crystal & case & functional & remark & result \\
\hline
amorphous SiO2 with 4.1 OH per nm² & reaction O-H* + AlMe2(OiPr) → O-AlMe(OiPr)* + CH4 (AlMe2(OiPr) = isopropoxodimethylaluminium) at a full inhibitor layer of acetic acid (bound by AcOH + OH* → C2H3O2* + H2O; 3.4 per nm²), less one molecule per cell,, 1.45 nm² cell, gas at 10 Pa & transition-state theory on r2SCAN+rVV10 & not checked against measurements; one patch of a glass that a learned potential made; the slab has a lower form; with estimated vibrations & log10 of net reaction events per site per second at 150 °C, disregarding competing reactions 2.5; log10 of net reaction events per site per second at 250 °C, disregarding competing reactions 2.2; log10 of net reaction events per site per second at 350 °C, disregarding competing reactions 1.5 \\
amorphous InGaZnO4 with one O atom replaced by F & at an O site originally bonded to Zn at 1.91 Å, In at 2.16 Å, In at 2.16 Å, In at 2.29 Å, Fermi level at the conduction band minimum, against ½F2 and ½O2 & HISS & a learned potential made the glass; not checked against measurements; one site in one model & charged-state formation energy (q = +1) -0.39 eV \\
SiMe3F adsorbed on hydroxylated monoclinic HfO2(-111), with 2.3 terminal OH and 2.3 bridging OH per nm² & coverage 0.76 per nm², intact & ωB97M-V//r2SCAN+rVV10 & not checked against measurements; at best metastable, as a reacted form is lower in r2SCAN+rVV10 & binding energy to the surface (negative if bound) -1.09 eV \\
SiHCl3* dissociation to SiCl3* + H* at the (321) surface of molybdenum & - & harmonic transition-state theory on optB88-vdW//rev-vdW-DF2 & the same calculation in rev-vdW-DF2 missed its lab check on barriers; the path may rise further; it probably has a faster way to split; only an estimate, as no saddle converged; further bonds break past the saddle & log10 kf(200 °C) in s⁻¹ 10.5; log10 kf(300 °C) in s⁻¹ 10.7; log10 kf(400 °C) in s⁻¹ 10.9; log10 of the backward rate constant in site⁻¹ s⁻¹ at 300 °C and unit coverages -0.8; log10 of the fraction of gas-phase collisions with the surface that lead to reaction at 300 °C 0.0 \\